Simulation summary

monoclinic SrCa₈Mg₂ [C2/m]
functional: r2SCAN
nearest-neighbour bond length d(Ca–Mg): 3.31 Å
nearest-neighbour bond length d(Sr–Ca): 4.02 Å

tetragonal BaMg₂PtAu [I4mm]
functional: r2SCAN
nearest-neighbour bond length d(Mg–Pt): 2.69 Å
nearest-neighbour bond length d(Mg–Au): 2.80 Å
nearest-neighbour bond length d(Ba–Pt): 3.43 Å